Computed values

Ti5Ta in P-1, No. 2
functional: r2SCAN
lowest Γ-point phonon frequency excluding acoustic modes (imaginary reported as negative): -75.33 cm-1

ZnGa2O4 (zinc gallium oxide) in Imma, No. 74
functional: r2SCAN+D4
electron effective mass: 0.25 m_e

HfFe5 in F-43m, No. 216, uniaxial [110] strain of +3.6%, laterally clamped
functional: OFR2
average DOS within approximately ±0.2 eV of the Fermi level: 0.545 states/eV per atom
spin polarisation near the Fermi level: -19.90 %
largest atomic spin magnetic moment: 2.967 μ_B

CClN in Pmmn, No. 59
functional: r2SCAN+D3(BJ)
theoretical bandgap energy: 6.2 eV

BaMg2AgAu in I4mm
functional: PET-OMat-S (machine-learned potential)
stiffness matrix element C44: 18.64 GPa
νH: 0.330
polycrystalline longitudinal sound velocity: 3.035 km/s
isotropic aggregate VS: 1.529 km/s
Debye temperature derived from elastic moduli: 171.0 K

Rh3Hg2Sb in P-3m1, No. 164
functional: PBEsol
volume: 17 Å³/atom

ZrNbRu in I4mm, No. 107, lattice parameters set to TaNbRu values
functional: r2SCAN
mean distance to the closest neighbouring atom: 2.723 Å
average distance from the Zr site to its 14 nearest neighbors: 2.977 Å

Ru2RhAl3 in P4/mmm
functional: AM05
formation energy from the elements: -0.8 eV atom⁻¹

ZnCd4S3Te2 in P1
functional: PBEsol
remark: doubtful
average high-frequency dielectric constant: 7.697
direction-averaged n(0): 2.774

Ga2AsSb in P-4m2, No. 115
functional: r2SCAN
remark: without LO-TO splitting
top zone-centre optical mode: 258 cm-1

IrRhPt4Al6 in I4/mmm
functional: BEEF-vdW
volume: 15 Å³/atom

ZnMg in R-3m
functional: MACE-MPA-0 (machine-learned potential)
volume: 19 Å³/atom

BaAs2InS4 in I222, No. 23
functional: PBEsol
volume: 24 Å³/atom

rhombohedral LaFeO3 in R-3c, at 2.5 GPa
functional: PBEsol+DMFT
maximum long-time d-shell magnetic moment in the paramagnetic phase: 4.625 μ_B
highest instantaneous on-site magnetic moment of the d electrons: 4.658 μ_B

CdSiAsP in I2_12_12_1, No. 24
functional: r2SCAN
lowest Γ-point phonon frequency excluding acoustic modes (imaginary reported as negative): 58.65 cm-1
average high-frequency dielectric constant: 10.41
direction-averaged n(0): 3.227

half-Heusler TaIrGe, lattice parameters set to TaIrSi values
functional: evGW0@r2SCAN
theoretical min. direct gap: 2.354 eV

Mg3Nb2O8 in R-3m, No. 166
functional: r2SCAN
theoretical min. direct gap: 5.040 eV

MgAl2TiO6 in R3, No. 146, under uniaxial strain of -1.2% in the [0001] direction
functional: PBEsol
lowest Γ-point phonon frequency excluding acoustic modes (imaginary reported as negative): 246.3 cm-1

B3Al3P2Sb4 in P3m1, No. 156
functional: HSE06
lowest Γ-point phonon frequency excluding acoustic modes (imaginary reported as negative): -36.73 cm-1

MnPd5 in Cmmm, No. 65
functional: LDA
remark: doubtful: it includes the strain energy of another functional's geometry
formation energy from the elements: 0.0 eV atom⁻¹

Mg3CdO4 in P3m1, No. 156
functional: r2SCAN
volume: 13 Å³/atom

Rb2HfCl2I4 in C2/m, No. 12, under uniaxial strain of -1% in the [100] direction
functional: PBEsol
volume: 36 Å³/atom

ZnWS4 in C2/c, No. 15
functional: r2SCAN+rVV10
polycrystalline shear modulus in the Voigt-Reuss-Hill approximation: 11.98 GPa
E_Hill: 32.15 GPa
νH: 0.342

Cd4Hg2S3TeSe2 in Cm, No. 8, (001) in-plane biaxial strain of -1.2%
functional: GW (G0W0@r2SCAN)
theoretical bandgap energy: 0.7 eV